Task: estimate the r²SCAN+rVV10 result for a free-standing (010) film of 6 cation layers cut from monoclinic (P21/c) HfO2 (with 3 H2O taken up on each face per 26 Å² cell) (remark: not checked against measurements).
Answer: surface stress fxx (x along the 5.09 Å cell edge, tensile > 0) -1.19 N/m, transverse surface stress (90° to the 5.09 Å cell axis, tensile > 0) -1.20 N/m and surface shear stress magnitude along the 5.09 Å cell vector 0.60 N/m